Simulation summary

According to DFT-PBEsol, a neutral Al vacancy (next to 2 Rh and 6 Ru) in Ru2RhAl3 [P-3m1] (36-atom cell) has a D(E) averaged from about 0.4 eV below to about 0.4 eV above EF of 0.705 states/eV per atom.
According to r2SCAN+SOC, neutral antisite silicon on the gold sublattice (SiAu) in YAuSi [P-6m2] (36-atom host supercell) has a D(E) averaged from about 0.4 eV below to about 0.4 eV above EF of 0.459 states/eV per atom.
According to MS1, Hf2V2C3N [Pmmm] has a D(E) averaged from about 0.4 eV below to about 0.4 eV above EF of 0.509 states/eV per atom.
At the DFT-PBEsol level, Zn substituting for Ga (site 2 of 3) in Ca2PtPd3Ga4 [C222] (1 in 12) shows a D(E) averaged from about 0.4 eV below to about 0.4 eV above EF of 0.446 states/eV per atom.
At the DFT (LDA) level, Ta2Fe7NiRh2 [Pm] (distant pair) shows a D(E) averaged from about 0.4 eV below to about 0.4 eV above EF of 1.098 states/eV per atom, an electron spin polarization in an energy window around EF of -2.42 %, a total spin magnetic moment of the cell of 23.09 Bohr magnetons and a largest local spin magnetic moment μ_spin of 1.708 Bohr magnetons.
According to DFT-PBEsol, a substitutional zirconium impurity at the tantalum site (ZrTa) (site 3 of 4) in TaW [P-1] (1 in every 16 substituted) has a D(E) averaged from about 0.4 eV below to about 0.4 eV above EF of 0.727 states/eV per atom.
At the DFT-PBEsol level, a neutral vacant calcium site (VCa) in Ca3ZnAl3Ge2 [P-62m] (27-atom host supercell) shows a D(E) averaged from about 0.4 eV below to about 0.4 eV above EF of 0.283 states/eV per atom.
At the HSE12s level, neutral antisite palladium on the silver sublattice (PdAg) in ZrPd5Ag2 [I4/mmm] (32-atom host supercell) shows a D(E) averaged from about 0.4 eV below to about 0.4 eV above EF of 0.253 states/eV per atom.
At the HSE12s level, a substitutional lutetium impurity at the scandium site (LuSc) (next to 8 Mg and 6 Sc) in CaMg5Sc4 [P4/mmm] (1 in every 16 substituted) shows a D(E) averaged from about 0.4 eV below to about 0.4 eV above EF of 0.766 states/eV per atom.
At the DFT (LDA) level, a substitutional palladium impurity at the iron site (PdFe) (next to 8 Fe) in gupeiite (Fe3Si) (dopant: Pd, 8.33%) shows a D(E) averaged from about 0.4 eV below to about 0.4 eV above EF of 1.069 states/eV per atom, an electron spin polarization in an energy window around EF of 16.22 %, a total spin magnetic moment of the cell of 15.66 Bohr magnetons and a largest local spin magnetic moment μ_spin of 2.352 Bohr magnetons.
At the DFT-HSE06 level, AlB2-type HfB2 shows a D(E) averaged from about 0.4 eV below to about 0.4 eV above EF of 0.082 states/eV per atom.
According to optPBE-vdW, La4Zn3Ga [R-3m] has a D(E) averaged from about 0.4 eV below to about 0.4 eV above EF of 0.971 states/eV per atom.
At the DFT-PBEsol level, Ba2VSeS3 [P2_1] shows a D(E) averaged from about 0.4 eV below to about 0.4 eV above EF of 0.416 states/eV per atom, an electron spin polarization in an energy window around EF of 87.64 %, a largest local spin magnetic moment μ_spin of 0.904 Bohr magnetons and a Ba2VS4–Ba2VSe4 mixing energy (P21/m endmembers as reference) of 8.036 meV/atom.
According to DFT-HSE06, a substitutional chlorine impurity at the phosphorus site (ClP) (8-fold site) in α-WP2 (dopant: Cl, 4.17%) has a D(E) averaged from about 0.4 eV below to about 0.4 eV above EF of 0.199 states/eV per atom.
At the TASK level, Cr3Ni5 [Cmmm] shows a D(E) averaged from about 0.4 eV below to about 0.4 eV above EF of 1.014 states/eV per atom, an electron spin polarization in an energy window around EF of 44.77 % and a largest local spin magnetic moment μ_spin of 3.087 Bohr magnetons.
At the DFT (LDA) level, ZrMnFeP2 [I-4m2] shows a D(E) averaged from about 0.4 eV below to about 0.4 eV above EF of 0.662 states/eV per atom.
At the DFT-HSE06 level, K substituting for Ba in Ba2ZnAl7 [P-4m2] (1 in 8) shows a D(E) averaged from about 0.4 eV below to about 0.4 eV above EF of 0.264 states/eV per atom.
According to optPBE-vdW, ScGe2 [P2_1/m] has a D(E) averaged from about 0.4 eV below to about 0.4 eV above EF of 0.441 states/eV per atom.
According to DFT-PBEsol, a neutral vacant tellurium site (Va_{Te}) (next to 1 V and 2 Zr) in a sheet of ZrVTe4 (36-atom host supercell) has a D(E) averaged from about 0.4 eV below to about 0.4 eV above EF of 0.595 states/eV per atom, an electron spin polarization in an energy window around EF of 33.13 % and a largest local spin magnetic moment μ_spin of 1.595 Bohr magnetons.
According to DFT-PBEsol, a substitutional palladium impurity at the silicon site (Pd_{Si}) in cubic V3Si (1 in every 8 substituted) has a D(E) averaged from about 0.4 eV below to about 0.4 eV above EF of 1.142 states/eV per atom.
According to DFT-PBEsol, a neutral vacant iridium site (VIr) (next to 10 Ir and 2 Si) in Ir7Si [Fm-3m] (32-atom host supercell) (remark: doubtful: the k-mesh, or the interpolation on it, may be too coarse) has a D(E) averaged from about 0.4 eV below to about 0.4 eV above EF of 0.819 states/eV per atom.
At the r2SCAN+SOC level, a substitutional calcium impurity at the strontium site (CaSr) (next to 6 P and 8 Pd) in Sr2Pd3P3 [Immm] (dopant: Ca, 25%) shows a D(E) averaged from about 0.4 eV below to about 0.4 eV above EF of 0.334 states/eV per atom.
According to SCAN, a neutral vacant tin site (VSn) (next to 3 Ge and 1 Si) in ordered Sn0.125Ge0.25Si0.625 [P3m1] (48-atom host supercell) has a D(E) averaged from about 0.4 eV below to about 0.4 eV above EF of 0.135 states/eV per atom.
At the r2SCAN+SOC level, the neutral hydrogen interstitial (H_{i}) in Mo2CSi [P-6m2] (36-atom host supercell) shows a D(E) averaged from about 0.4 eV below to about 0.4 eV above EF of 0.410 states/eV per atom.
According to DFT-HSE06, K3ScTa2O9 [P-3m1] has a D(E) averaged from about 0.4 eV below to about 0.4 eV above EF of 0.437 states/eV per atom, a G_VRH of 87.77 GPa, a Hill Young's modulus EH of 220.4 GPa, a c11 of 261.3 GPa, a c12 of 85.33 GPa and a c13 of 104.2 GPa.
At the DFT-HSE06 level, ordered ZrNbFe2As1.5P0.5 [Pm] shows a D(E) averaged from about 0.4 eV below to about 0.4 eV above EF of 0.430 states/eV per atom.
According to HSE03, Sr substituting for Ba in BaSn2Ge2 [I4/mmm] (1 in 5) has a D(E) averaged from about 0.4 eV below to about 0.4 eV above EF of 0.344 states/eV per atom.
According to BEEF-vdW, Pt substituting for Pd in SrPdZnGe2 [I-4m2] (1 in 5) has a D(E) averaged from about 0.4 eV below to about 0.4 eV above EF of 0.339 states/eV per atom.
According to DFT-r2SCAN, a substitutional yttrium impurity at the niobium site (YNb) in WC-type NbN (1 in every 18 substituted) has a D(E) averaged from about 0.4 eV below to about 0.4 eV above EF of 0.258 states/eV per atom.
At the DFT-r2SCAN level, Pb substituting for Al (site 1 of 2) in D022 VAl3 [I4/mmm] (1 in 27) shows a D(E) averaged from about 0.4 eV below to about 0.4 eV above EF of 0.241 states/eV per atom.
According to r2SCAN+D3(BJ)-ATM, a neutral vacant molybdenum site (VMo) (site 2 of 4) in W5Mo7 [P2/m] (24-atom host supercell) has a D(E) averaged from about 0.4 eV below to about 0.4 eV above EF of 0.532 states/eV per atom.
According to r2SCAN+SOC, a neutral W vacancy in NbW [P4/nmm] (32-atom cell) has a D(E) averaged from about 0.4 eV below to about 0.4 eV above EF of 0.721 states/eV per atom.